Simulation summary

| Formula | Space group | System | Functional | Remark | Result |
|---|---|---|---|---|---|
| diamond cubic silicon | Fd-3m, No. 227 | Sn-vacancy complex (V(Si)–Sn(Si)), lowest-energy structure taken separately for each charge | r²SCAN | - | V_rel (q = +1, EF = VBM) -9.5 Å³; relaxation volume (charge state +1, electron reservoir at the CBM) -12.3 Å³; lowest (most negative or least positive) strain derivative of the formation energy among defect orientations, (001) biaxial tension, charge state +1, Fermi level at the valence band maximum 53 meV/%; max. slope of formation energy vs. (001) biaxial tensile strain across orientational variants of the defect, q = +1, EF = VBM 83 meV/%; dE_f/dε for uniaxial stress ∥ [110] (ε > 0 in tension, q = +1, EF = E_VBM, min. over orientations) -48 meV/%; upper limit over orientations of the formation energy vs. tensile strain slope, uniaxial stress along [110], charge +1, Fermi energy at the valence band edge 98 meV/% |
| m-hafnia | - | O self-interstitial (O(i)), lowest-energy structure taken separately for each charge | HSE | not checked against measurements | V_rel (q = +1, EF = VBM) 6.7 Å³; relaxation volume (charge state +1, electron reservoir at the CBM) 6.8 Å³ |
| wurtzite gallium nitride | P63mc, No. 186 | Cl interstitial defect (Cl(i)), at the global minimum of its migration energy profile | HSE | a rival form or path lies close; not checked against measurements | V_rel (q = +1, EF = VBM) 18.7 Å³; relaxation volume (charge state +1, electron reservoir at the CBM) 24.8 Å³ |
| 3C-SiC | F-43m | B on C's site next to a vacancy of C, in its lowest form at each charge | DD-r2SCAN | not checked against measurements | relaxation volume ΔV_rel of the 0 charge state 3.4 Å³; min. slope of formation energy vs. (001) biaxial tensile strain across orientational variants of the defect, charge 0 -145 meV/%; maximum dE_f/dε over defect orientations for biaxial tensile strain in the (001) plane, charge state 0 89 meV/%; strain derivative of the defect formation energy for uniaxial stress along [110] (tensile strain positive), charge state 0, minimum over defect orientations -82 meV/%; dE_f/dε for uniaxial stress ∥ [110] (ε > 0 in tension, q = 0, max. over orientations) 58 meV/% |
| low quartz (silica) | - | Cu-B pair (Cu(i)–B(Si)), lowest-energy structure taken separately for each charge | DD-r2SCAN | not checked against measurements | V_rel (q = +1, EF = VBM) -10.5 Å³; relaxation volume (charge state +1, electron reservoir at the CBM) 10.1 Å³ |
| α-Al2O3 | R-3c | Hf on Al's site next to a vacancy of Al, in the lowest form on its migration path | GGA-PBEsol | not checked against measurements | V_rel (q = -2, EF = VBM) 13.5 Å³; relaxation volume (charge state -2, electron reservoir at the CBM) -2.8 Å³ |